With rev-vdW-DF2, we obtain for Bi4Se3Te3 [P2/m] (remark: doubtful: the gap is so narrow that the bands may be inverted) an electron band mass of 0.09 m0.
Calculations on Ge₃N₄ [Fd3̄m] (lattice fixed to that of Si₃N₄) with GGA-PBE yield an electron band mass of 0.36 m0.
With r2SCAN+rVV10, we obtain for SnZnO2 [P4mm] an electron band mass of 0.52 m0.
Calculations on InGaAl2N4 [Pm] with GGA-PBEsol yield an electron band mass of 0.20 m0.
Calculations on GaScO₃ [R3c] (uniaxially strained by -1.6% along [112̄0]) with GGA-PBE yield an electron band mass of 0.47 m0.
Calculations on Li2MgSb2O7 [I4/mmm] with GGA-PBE yield an electron band mass of 0.34 m0.
Calculations on Ga₂Al₂SnO₈ [C2/m] (biaxial ε∥ = +2%, (001) plane) with GGA-PBEsol yield an electron band mass of 0.31 m0.
With revPBE, we obtain for cubic BaTiO₃ an electron band mass of 0.63 m0. In the lab, BaTiO3 (phase not stated) shows an electron mass of 10 m_e (smallest effective mass, slightly oxygen-deficient).
With revPBE, we obtain for a two-dimensional structure of HAlO₂ (uniaxial ΔL/L0 = +1.2% along the in-plane direction orthogonal to a shortest lattice vector) an electron band mass of 0.55 m0.
Calculations on β-Si₃N₄ (10 GPa) with GGA-PBEsol yield an electron band mass of 0.49 m0. Experiment gives Si3N4 (amorphous) an electron mass of 0.5 m_e (film, approximate value).
With GFN1-xTB (tight binding), we obtain for AlB₅N₆ [P6̄2m] (0.5 GPa) (remark: doubtful) an electron band mass of 1.19 m0.
With LAK, we obtain for ScTaO4 [P-4m2] (at 2.5 GPa) (remark: doubtful) an electron band mass of 0.73 m0.
With mBJ, we obtain for CsTlPb2F6 [R3] an electron band mass of 0.88 m0.
Calculations on zinc-blende ZnO (biaxial ε∥ = -1.5%, (111) plane) with LDA (VWN) yield an electron band mass of 0.13 m0. In the lab, unstrained ZnO (hexagonal, P63mc) shows an electron mass of 0.27 m_e (300 K).
With DFT-LDA, we obtain for YGa₂N₃ [P3m1] an electron band mass of 0.21 m0.
With RPBE, we obtain for InGaSTe [Pmn21] an electron band mass of 0.25 m0.